Computed values

At the DFT (r2SCAN) level, ZnPtCoMn (F-43m, #216) shows a mean net atomic charge of Mn from Bader analysis of 0.84 e, a mean net atomic charge of Co from Bader analysis of 0.07 e, a mean net atomic charge of Pt from Bader analysis of -1.29 e and a mean net atomic charge of Zn from Bader analysis of 0.39 e.
According to DFT (r2SCAN), SnLa12Ge5 (Immm, #71) has a mean net atomic charge of La from Bader analysis of 0.86 e, a mean net atomic charge of Sn from Bader analysis of -2.07 e and a mean net atomic charge of Ge from Bader analysis of -1.65 e.
According to r2SCAN+rVV10, IrAuI4 (C2/c, #15) has a mean net atomic charge of Au from Bader analysis of -0.01 e, a mean net atomic charge of Ir from Bader analysis of 0.16 e and a mean net atomic charge of I from Bader analysis of -0.04 e.
According to r2SCAN+U, GaCo2AgF8 (C2/m, #12) has a mean net atomic charge of Ag from Bader analysis of 0.80 e, a mean net atomic charge of Co from Bader analysis of 1.57 e, a mean net atomic charge of Ga from Bader analysis of 2.22 e and a mean net atomic charge of F from Bader analysis of -0.77 e.
According to r2SCAN+rVV10, Ba4PdP2 (I-42d) has a mean net atomic charge of Ba from Bader analysis of 1.25 e, a mean net atomic charge of Pd from Bader analysis of -1.31 e and a mean net atomic charge of P from Bader analysis of -1.84 e.
According to r2SCAN+rVV10, PaBi2Na2Se6 (C2/m, #12) has a mean net atomic charge of Na from Bader analysis of 0.86 e, a mean net atomic charge of Bi from Bader analysis of 1.18 e, a mean net atomic charge of Pa from Bader analysis of 2.10 e and a mean net atomic charge of Se from Bader analysis of -1.03 e.
At the r2SCAN+rVV10 level, C16H9CrMnO7 (P-1, #2) shows a mean net atomic charge of Cr from Bader analysis of 1.19 e, a mean net atomic charge of Mn from Bader analysis of 1.05 e, a mean net atomic charge of H from Bader analysis of 0.10 e, a mean net atomic charge of C from Bader analysis of 0.34 e and a mean net atomic charge of O from Bader analysis of -1.22 e.
At the r2SCAN+U level, PaNiBiO6 (P312, #149) shows a mean net atomic charge of Bi from Bader analysis of 2.63 e, a mean net atomic charge of Ni from Bader analysis of 1.36 e, a mean net atomic charge of Pa from Bader analysis of 3.05 e and a mean net atomic charge of O from Bader analysis of -1.17 e.
According to r2SCAN+rVV10, Cs4VPo4 (P42/nmc) has a mean net atomic charge of Cs from Bader analysis of 0.75 e, a mean net atomic charge of V from Bader analysis of 1.10 e and a mean net atomic charge of Po from Bader analysis of -1.03 e.
At the DFT (r2SCAN) level, Pt3BaP (P4/nmm, #129) shows a mean net atomic charge of Ba from Bader analysis of 1.33 e, a mean net atomic charge of Pt from Bader analysis of -0.43 e and a mean net atomic charge of P from Bader analysis of -0.04 e.
According to r2SCAN+U, ScCoNaCl6 (P-31c, #163) has a mean net atomic charge of Na from Bader analysis of 0.90 e, a mean net atomic charge of Co from Bader analysis of 1.29 e, a mean net atomic charge of Sc from Bader analysis of 2.03 e and a mean net atomic charge of Cl from Bader analysis of -0.70 e.
At the DFT (r2SCAN) level, Zn4Fe3 (I4/mmm, #139) shows a mean net atomic charge of Fe from Bader analysis of 0.09 e and a mean net atomic charge of Zn from Bader analysis of -0.07 e.
According to r2SCAN+rVV10, YbCaAsBr (R3m, #160) has a mean net atomic charge of Ca from Bader analysis of 1.44 e, a mean net atomic charge of Yb from Bader analysis of 1.44 e, a mean net atomic charge of As from Bader analysis of -1.97 e and a mean net atomic charge of Br from Bader analysis of -0.90 e.
According to DFT (r2SCAN), Ca6Si2Sb (Immm) has a mean net atomic charge of Ca from Bader analysis of 1.23 e, a mean net atomic charge of Si from Bader analysis of -1.97 e and a mean net atomic charge of Sb from Bader analysis of -2.22 e.
According to r2SCAN+rVV10, ordered CrSe1.5S0.5 (P3m1, #156) has a mean net atomic charge of Cr from Bader analysis of 1.17 e, a mean net atomic charge of Se from Bader analysis of -0.54 e and a mean net atomic charge of S from Bader analysis of -0.72 e.
At the DFT (r2SCAN) level, PtRh2Cr (I-4m2, #119) shows a mean net atomic charge of Cr from Bader analysis of 1.07 e, a mean net atomic charge of Rh from Bader analysis of -0.20 e and a mean net atomic charge of Pt from Bader analysis of -0.67 e.